1. amorphous-phase InGaZnO4, Zn atom (bonded to 4 O; to 5 O without the defect; 2.20 Å from the defect) at an O vacancy (charge 0; the missing O was bonded to 1 Ga and 2 Zn; nearest metals Ga at 1.5 Å, Zn at 1.5 Å, Zn at 2.2 Å, Ga at 3.2 Å and Ga at 3.6 Å): HSE06 on r2SCAN geometries (remark: such values missed their lab check; a learned potential made the glass) C_Q (e²qQ/h) of ⁶⁷Zn 13.2 MHz